Calculations on absorbed moisture (a single H2O, molecular or as two -OH groups) in InGaZnO4 quenched to the amorphous state at 3 K/ps (Fermi level at the conduction band minimum, against water vapour) with HSE06 (remark: a learned potential made the glass; not checked against measurements, and a related check on crystals missed; without dispersion) yield a standard deviation over sites beside voids of the formation energy (charge 0, as two hydroxyls) of 0.29 eV and a standard deviation over sites beside voids of the formation energy (charge 0, as a whole molecule) of 0.19 eV.